Ir2Al3 (space group P-4c2) was studied in r²SCAN, where its crystal density equals 10.21 g/cm^3, its signed distance to the hull of all other phases (positive above) equals 188 meV atom⁻¹, its energy of cohesion equals 5.76 eV per atom and its density of states at the Fermi level equals 0.25 per eV per atom.
Within MPB, on r²SCAN with the gap of HSE06, B2CN2 (space group Pmn21) is found to have a lower wavelength bound of a waveguide's anomalous-dispersion regime of 382 nm.